First-principles data

r2SCAN predicts that NaYPd6B in F-43m, #216 has a B_0 of 135 GPa.
r2SCAN+rVV10 gives CaHg2Te in P4/mmm, #123 a density ρ of 7.34 g/cc, an energy above the convex hull of competing phases of 285 meV per atom, an atomization energy per atom of 2.23 eV atom⁻¹ and a DOS at the Fermi level of 0.18 per eV per atom.